Computed values

Within r2SCAN+rVV10, VCl4 adsorbed on the clean Cu(111) surface (coverage 1.14 per nm², intact) is found to have a shortest V(adsorbate)-Cu(surface) bond length of 2.49 Å, a shortest Cl(adsorbate)-Cu(surface) bond length of 2.33 Å and a maximum change in V–Cl bond length upon adsorption of 0.359 Å.